Calculated properties

At the DD-PBE0 on HSE06 geometries level, a Ge substitutional on Ga complexed with a Mn substitutional on Ga in wurtzite GaN in P6_3mc (charge +1, spin 2, about C1 symmetry, nucleus: Ga with 4 N at 1.94 to 1.95 Å, 3.16 Å from the atom with the most spin) (remark: the isotropic part lacks core polarization) shows an isotropic ⁶⁹Ga hyperfine coupling a of 16.0 MHz and an axial ⁶⁹Ga hyperfine coupling b (A∥ = a + 2b) of 1.07 MHz.
At the HSE level, an Al substitutional on Ga complexed with a Mg substitutional on Ga in beta-Ga2O3 (charge +1, spin 1, on the Ga site with 6 O at a mean 2.00 Å and the Ga site with 6 O at a mean 2.00 Å, about C1 symmetry, nucleus: Ga with 4 O at 1.81 to 1.92 Å, 1.92 Å from the atom with the most spin) (remark: the isotropic part lacks core polarization) shows an isotropic ⁶⁹Ga hyperfine coupling a of -38.8 MHz and an axial ⁶⁹Ga hyperfine coupling b (A∥ = a + 2b) of 1.07 MHz.